vacancy on the Si site with added H near the Si<sub>3</sub>N<sub>4</sub>/Si(001) interface, 3.8 Å into the Si from interface 1 by HSE06 (remark: one site in one model; the defect moves or rebonds away from this site; includes a wider rearrangement of the stack; not checked against measurements) -> binding energy relative to interstitial H at a depth of 8.5 Å in the Si (positive if bound) with the Fermi level at the Si conduction band minimum 1.19 eV